Computed values

Task: estimate the DFT-LDA result for Cl substituting for S in hexagonal HfZrCS in #186 (site fraction 1/8).
Answer: electronic density of states near the Fermi level (within about 0.4 eV) 0.260 states/eV per atom

Task: estimate the DFT (PBEsol) result for monoclinic Fe-Mn-Co-Ni compound Fe5MnCoNi5 in #8.
Answer: electronic density of states near the Fermi level (within about 0.4 eV) 1.173 states/eV per atom, spin polarization P close to the Fermi level -16.10 %, largest on-site spin moment 2.609 Bohr magnetons and mixing enthalpy with respect to C2/m Fe5Co2Ni5 and C2/m Fe5Mn2Ni5 30.90 meV/atom